DFT results

hexagonal Hf6NiSn2 (P-62m) was studied in DFT-r2SCAN, where its interband ε2 (0.5 eV) equals 44, its interband ε2 (0.75 eV) equals 27, its interband ε2 (1 eV) equals 19, its interband ε2 (1.25 eV) equals 18, its interband ε2 (1.5 eV) equals 25 and its interband ε2 (2 eV) equals 19.